First-principles data

scalar-relativistic PBE0 predicts that an isolated pair of neutral P and Ba atoms (lowest electronic state found, head-on collision, by centre-of-mass energy) (remark: not checked against measurements) has a distance of closest approach r_0 at E = 1 eV of 1.977 Å, a distance of closest approach r_0 at E = 3 eV of 1.872 Å, a distance of closest approach r_0 at E = 10 eV of 1.669 Å, a distance of closest approach r_0 at E = 30 eV of 1.427 Å, a distance of closest approach r_0 at E = 100 eV of 1.128 Å and a distance of closest approach r_0 at E = 300 eV of 0.831 Å.
scalar-relativistic r²SCAN gives an isolated pair of neutral Zr and Cs atoms (lowest electronic state found, head-on collision, by centre-of-mass energy) (remark: not checked against measurements; r2SCAN's free Zr atom has a configuration that isn't the lowest in CCSD(T)) a distance of closest approach r_0 at E = 1 eV of 2.390 Å, a distance of closest approach r_0 at E = 3 eV of 2.174 Å, a distance of closest approach r_0 at E = 10 eV of 1.892 Å, a distance of closest approach r_0 at E = 30 eV of 1.605 Å and a distance of closest approach r_0 at E = 100 eV of 1.276 Å.
scalar-relativistic MP2 predicts that the Ir + Tl system (two neutral atoms in free space) (lowest electronic state found, head-on collision, by centre-of-mass energy) (remark: not checked against measurements) has a distance of closest approach r_0 at E = 300 eV of 1.042 Å.
scalar-relativistic ωB97M-V gives the Cl + Zn system (two neutral atoms in free space) (lowest electronic state found, head-on collision, by centre-of-mass energy) (remark: not checked against measurements) a distance of closest approach r_0 at E = 1000 eV of 0.4984 Å and a distance of closest approach r_0 at E = 3000 eV of 0.331 Å.